Calculated properties

We ran r2SCAN+rVV10 on one Cu atom on substrate-free monolayer 1H-WSe₂ with one vacant W site (remark: not checked against measurements; assumes that the spin changes freely; leaving the opening costs more) and found that its activation energy for passing through the sheet from above, starting from the landing site is 0.17 eV and its E_a for penetration of the sheet from below, from the landing site is 0.17 eV.
We ran optB88-vdW//r2SCAN+rVV10 on the reaction C5H7O2* + H2O → Hacac + OH* at a full inhibitor layer of acetylacetone (enol) (bound by Hacac + OH* → C5H7O2* + H2O; 3.0 per nm²) on hydroxylated monoclinic ZrO2(-111), with 4.5 bridging OH per nm² (1.33 nm² cell) (remark: r2SCAN+rVV10 missed its lab check on layers' densities and losses) and found that its reaction barrier from the adsorbed state is 1.44 eV, its energy of the transition state with respect to the separated reactants is 0.66 eV and its ΔE_rxn (separated reactants → separated products) is 1.00 eV.